First-principles data

Q: What does r²SCAN on r²SCAN+rVV10 geometries give for an O atom (in C2H8HfInO3; bonded to H and Hf; accepting an H bond from O) of the adsorbed product of the step Hf-O-H* + InMe3 → Hf-O-InMe2* + CH4 (earlier: HfCl4 binds at O-H and loses Cl as HCl, then H2O replaces the grafted group's Cl with OH, releasing HCl (three times)) on OH-terminated α-cristobalite SiO$_2$(101) bearing 4.9 single Si–OH groups per square nanometer (θ = 0.61 nm⁻²) (remark: the product may have lower forms)?
A: The O Bader charge (ground state) is -1.31 e, the Bader charge on core-ionised O, counting the hole's positive charge is -0.78 e and the Bader electrons gained by the adsorbate upon core-hole creation (overestimates the charge transfer) is 0.15.